Simulation summary

compound & space group & case & theory & remark & ¹⁷O A-tensor eigenvalue of smallest magnitude [MHz] & intermediate-magnitude principal value of the ¹⁷O hyperfine tensor [MHz] & largest-magnitude principal value of the ¹⁷O hyperfine tensor [MHz] & core contribution to the ¹⁷O Fermi contact term [MHz] \\
\hline
monoclinic HfO2 & - & Cu_i–Si_Hf complex, charge 0, spin 1/2, about C1 symmetry, nucleus: O with 1 Si at 1.64 Å and 2 Hf at 2.10 to 2.17 Å, 3.36 Å from the atom with the most spin & HSE06 & - & -26.2 & -26.9 & -45.4 & 4.43 \\
θ-Al2O3 & No. 12 & H_i–Ga_Al complex, charge 0, spin 1/2, on the Al site with 4 O at a mean 1.77 Å, about C1 symmetry, nucleus: O with 1 H at 1.49 Å and 3 Al at 1.79 to 1.93 Å, 1.49 Å from the atom with the most spin & HSE06 & this charge is never the stable one & -113 & -113 & -209 & 25.2 \\
monoclinic ZrO2 & No. 14 & Sc_Zr center, charge 0, spin 1/2, about C1 symmetry, nucleus: O with 2 Zr at 2.02 to 2.13 Å and 1 Sc at 2.06 Å, 2.79 Å from the atom with the most spin & HSE06 & a lower, rearranged state exists & -0.02 & -0.17 & -14.2 & 3.81 \\